Simulation summary

Formula, Symmetry, System, Theory, Remark, Result
MoTa3 (110) surface, #225, 9.2 Å thin film, PET-OMAD-S (machine-learned potential), -, surface energy per unit area 2.67 J m-2
ordered Sc2CS0.5Se0.5 (11-20) surface, #187, 8.6 Å thin film, DFT (LDA), doubtful: it includes the strain energy of another functional's geometry, surface energy per unit area 1.86 J m-2
CuP2 (001) surface, #14, 3.4 Å thin film, PBEsol+D3(BJ), -, workfunction 5.26 eV
Ag3ScCa2, #123, -, DFT-PBEsol, -, stiffness matrix element C33 78.90 GPa; stiffness matrix element C44 25.56 GPa; Poisson's ratio (Voigt–Reuss–Hill average) 0.322